According to r²SCAN+rVV10, InSnSe3 (P-31m) has a minimum tin–selenium bond distance d$_{min}$ of 2.55 Å and a minimum indium–selenium bond distance d$_{min}$ of 2.81 Å.
According to r²SCAN, MgFePdPt (F-43m) has a calculated SOC-corrected band gap of 0.00 eV.
According to r²SCAN, SrCu$_{4}$F$_{12}$ (Im$\bar{3}$, no. 204) has a Sr-4d N(E$_{F}$) per eV per Sr atom of 0.001, a Cu-3d N(E$_{F}$) per eV per Cu atom of 0.22 and a F-2p N(E$_{F}$) per eV per F atom of 0.035.
According to r²SCAN, Ba2PtGa (P21/m) has a CIE L* of 77, a CIELAB a* of -6, a CIELAB b* of 12 and a chroma C* of 14.
At the r²SCAN+rVV10 level, RbLiTl2Cl8 (R32) shows a minimum thallium–chlorine bond distance d$_{min}$ of 2.45 Å, a minimum lithium–chlorine bond distance d$_{min}$ of 2.65 Å and a minimum rubidium–chlorine bond distance d$_{min}$ of 3.65 Å.
According to r²SCAN, Au$_{2}$Zn$_{2}$Al (Cmc2$_{1}$, no. 36) has an Au 5d orbital occupancy per atom of 9.7, an Au 5d-band center vs. E$_{F}$ (occupied states) of -5.46 eV, a Zn 3d orbital occupancy per atom of 10, a Zn 3d-band center vs. E$_{F}$ (occupied states) of -7.83 eV, an Al 3p orbital occupancy per atom of 2.9 and an Al 3p-band center vs. E$_{F}$ (occupied states) of -4.11 eV.
At the r²SCAN+U level, Gd2V2O7 (Fd-3m) shows a magnetic moment per atom of 0.18 Bohr magnetons per atom.
According to r²SCAN, Zr$_{3}$O$_{2}$ (R$\bar{3}$c, no. 167) has an unscreened Drude plasma frequency ħω_p of 1.63 eV, a lowest bare plasma energy over all polarisations of 1.45 eV, a lowest-energy plasmon of 14.91 eV, a total solar absorptance of an opaque surface of 46 %, a VLT (10 nm film) of 27 % and a hyperbolic window width of 0.00 eV.
At the r²SCAN+rVV10 level, C6H5Cl2NO (P21/c) shows a minimum hydrogen–nitrogen bond distance d$_{min}$ of 1.04 Å, a minimum carbon–hydrogen bond distance d$_{min}$ of 1.08 Å, a minimum carbon–oxygen bond distance d$_{min}$ of 1.19 Å, a d$_{NN}$(C–C) of 1.38 Å, a minimum carbon–chlorine bond distance d$_{min}$ of 1.78 Å and a minimum hydrogen–chlorine bond distance d$_{min}$ of 2.30 Å.
According to r²SCAN, TiNbCu$_{2}$Ge$_{4}$ (P4mm, no. 99) has an absorption cross section per particle volume (C$_{abs}$/V) for a small sphere immersed in water, 400 to 700 nm of 10 μm²/μm³ and an absorption cross section per particle volume (C$_{abs}$/V) for a small sphere immersed in water, 700 to 1350 nm of 3.0 μm²/μm³.
According to r²SCAN, La$_{6}$CoRh$_{2}$Ir (R3, no. 146) has an unscreened Drude plasma frequency ħω_p of 2.44 eV, a lowest bare plasma energy over all polarisations of 2.32 eV, a lowest-energy plasmon of 9.80 eV, a total solar absorptance of an opaque surface of 45 %, a VLT (10 nm film) of 24 % and a hyperbolic window width of 0.00 eV.
At the r²SCAN+rVV10 level, C$_{6}$H$_{12}$MgO$_{14}$P$_{2}$ (P$\bar{1}$, no. 2) shows a H 1s orbital occupancy per atom of 0.5, a hydrogen 1s band centre (filled states only, valence band top at zero) of -6.72 eV, a C 2p orbital occupancy per atom of 2.5, a carbon 2p band centre (filled states only, valence band top at zero) of -4.76 eV, a P 3p orbital occupancy per atom of 1.1 and a phosphorus 3p band centre (filled states only, valence band top at zero) of -5.75 eV.
According to r²SCAN+U, Cs$_{3}$K$_{2}$PuF$_{9}$ (P$\bar{3}$m1, no. 164) has a Pu 5f orbital occupancy per atom of 4.7, a plutonium 5f band centre (filled states only, valence band top at zero) of -1.19 eV, a F 2p orbital occupancy per atom of 5.7 and a fluorine 2p band centre (filled states only, valence band top at zero) of -2.15 eV.
At the r²SCAN+rVV10 level, AuInI$_{4}$ (I$\bar{4}$, no. 82) shows a mean net atomic charge of Au from Bader analysis of 0.01 e, a mean net atomic charge of In from Bader analysis of 1.13 e and a mean net atomic charge of I from Bader analysis of -0.29 e.
At the r²SCAN level, Zr2Ni2InBi (I-42d) shows a shear modulus μ of 70.6 GPa, a Young's modulus E of 177 GPa, a ν of 0.26, a mass density of 8.79 g/cm^3, an inverse volume compressibility of 121 GPa and a universal elastic anisotropy index of 0.10.
At the r²SCAN+U+rVV10 level, Cu$_{3}$O$_{2}$(AsF$_{6}$) (C2/m, no. 12) shows a principal EFG component V$_{zz}$ at the As site of 3.19 ×10²¹ V/m², a (V$_{xx}$ − V$_{yy}$)/V$_{zz}$ at the As site of 0.16, a magnitude of the As quadrupole coupling constant of 24.0 MHz, a highest-frequency As NQR line of 12.1 MHz, a principal EFG component V$_{zz}$ at the O site of -7.12 ×10²¹ V/m² and a (V$_{xx}$ − V$_{yy}$)/V$_{zz}$ at the O site of 0.25.